We ran r²SCAN with HSE06 band edges on the point defect N$_{\mathrm{Se}}$ in AgBaSeF (P4/nmm, no. 129) and found that its transition level above valence band (+1/0) is 0.28 eV, its transition level below conduction band (+1/0) is 1.98 eV, its transition level above valence band (0/-1) is 1.25 eV and its transition level below conduction band (0/-1) is 1.02 eV.

When O vacancy in La3InO6 (Cmc21) (site 8b at 0.16 0.01 0.27) is calculated with DD-RSH-CAM (remark: further charges may be stable), the transition level above valence band (+2/+1) is 4.32 eV, the transition level below conduction band (+2/+1) is 1.12 eV, the transition level above valence band (+1/0) is 4.61 eV and the transition level below conduction band (+1/0) is 0.82 eV.

When Tm on Na's site in K3Na2SnP3 (Cmce) (site 8d at 0.24 0 0) is calculated with DD-RSH-CAM (remark: 4f levels left out), the transition level above valence band (+2/+1) is 1.61 eV, the transition level below conduction band (+2/+1) is 0.65 eV, the transition level above valence band (+1/0) is 1.84 eV and the transition level below conduction band (+1/0) is 0.42 eV.

When the point defect H$_{\mathrm{i}}$ in PtCs$_2$C$_2$ (P$\bar{3}$m1, no. 164) is calculated with HSE06 hybrid DFT, the transition level above valence band (+1/0) is 0.49 eV, the transition level below conduction band (+1/0) is 1.44 eV, the transition level above valence band (0/-1) is 1.31 eV and the transition level below conduction band (0/-1) is 0.62 eV.

We ran HSE06 hybrid DFT on the point defect Br$_{\mathrm{Se}}$ in InAgP$_2$Se$_6$ (P$\bar{3}$1c, no. 163) (remark: further charges may be stable) and found that its transition level above valence band (+1/-1) is 0.98 eV and its transition level below conduction band (+1/-1) is 0.47 eV.

We ran r²SCAN with HSE06 band edges on the point defect S$_{\mathrm{F}}$ in AuOF (R$\bar{3}$, no. 148) and found that its transition level above valence band (+1/0) is 1.34 eV, its transition level below conduction band (+1/0) is 1.88 eV, its transition level above valence band (0/-1) is 3.07 eV and its transition level below conduction band (0/-1) is 0.16 eV.

We ran HSE06 hybrid DFT on the Sc$_{\mathrm{Al}}$–Ge$_{\mathrm{Al}}$ complex in AlN and found that its transition level above valence band (+1/-1) is 4.61 eV and its transition level below conduction band (+1/-1) is 0.99 eV.

When the point defect N$_{\mathrm{Te}}$ in Sc$_2$TeSe$_2$ (Immm, no. 71) is calculated with HSE06 hybrid DFT, the transition level above valence band (0/-1) is 0.00 eV and the transition level below conduction band (0/-1) is 1.34 eV.

When Nb on W's site in W2O3(PO4)2 (Pnma) (site 4c at 0.2 0.25 0.6) is calculated with r²SCAN with HSE06 band edges, the transition level above valence band (+2/+1) is 1.11 eV, the transition level below conduction band (+2/+1) is 2.85 eV, the transition level above valence band (0/-1) is 1.51 eV and the transition level below conduction band (0/-1) is 2.45 eV.

We ran DD-RSH-CAM on O vacancy in Tb3ONSe2 (C2/m) (remark: further charges may be stable; 4f levels left out) and found that its transition level above valence band (+2/+1) is 1.96 eV, its transition level below conduction band (+2/+1) is 1.33 eV, its transition level above valence band (+1/0) is 2.59 eV and its transition level below conduction band (+1/0) is 0.69 eV.

When the point defect V$_{\mathrm{O}}$ in Na$_8$Si$_7$O$_{18}$ (R$\bar{3}$m, no. 166) (Wyckoff position 18h (0.08, 0.92, 0.09)) is calculated with r²SCAN with HSE06 band edges (remark: The perfect crystal gains by a distortion that a defect or a carrier set off in another calculation, so it is probably unstable at 0 K, and these numbers are for the undistorted form), the transition level above valence band (+2/+1) is 2.40 eV, the transition level below conduction band (+2/+1) is 4.11 eV, the transition level above valence band (+1/0) is 3.42 eV, the transition level below conduction band (+1/0) is 3.08 eV, the transition level above valence band (0/-1) is 6.45 eV and the transition level below conduction band (0/-1) is 0.06 eV.

When the point defect W$_{\mathrm{As}}$ in SrAs$_2$O$_6$ (P$\bar{3}$1m, no. 162) is calculated with HSE06 hybrid DFT, the transition level above valence band (+1/0) is 3.44 eV and the transition level below conduction band (+1/0) is 2.15 eV.

When the Si$_{\mathrm{Zr}}$–Ca$_{\mathrm{Zr}}$ complex in monoclinic ZrO$_2$ (P2$_1$/c, no. 14) is calculated with HSE06 hybrid DFT (remark: the host may rearrange around Ca_Zr–Si_Zr(0)), the transition level above valence band (0/-2) is 1.56 eV and the transition level below conduction band (0/-2) is 3.65 eV.

When the point defect N$_{\mathrm{S}}$ in CaS$_2$C$_2$N$_2$ (C2/c, no. 15) is calculated with DD-RSH-CAM, the transition level above valence band (+1/0) is 1.38 eV, the transition level below conduction band (+1/0) is 4.55 eV, the transition level above valence band (0/-1) is 2.33 eV and the transition level below conduction band (0/-1) is 3.60 eV.

We ran HSE06 hybrid DFT on the point defect H$_{\mathrm{i}}$ in BaMg$_3$C$_4$O$_{12}$ (R32, no. 155) and found that its transition level above valence band (+1/-1) is 3.67 eV and its transition level below conduction band (+1/-1) is 3.14 eV.

When the point defect Ni$_{\mathrm{Cu}}$ in HgCu$_2$GeSeS$_3$ (Cm, no. 8) is calculated with r²SCAN with HSE06 band edges, the transition level above valence band (+1/0) is 0.68 eV and the transition level below conduction band (+1/0) is 0.27 eV.